With DFT-LDA, we obtain for neutral interstitial O in hexagonal TaNbCo$_6$ [P$\bar{6}$m2] (24-atom simulation cell, with respect to the elemental phases) (remark: doubtful: it includes the strain energy of another functional's geometry) an E$_f$ of -2.2 eV.